DFT results

crystal	space group	functional	volumetric mass density [g cm⁻³]
La3RhSn5	P-62m	DFT (r2SCAN)	7.47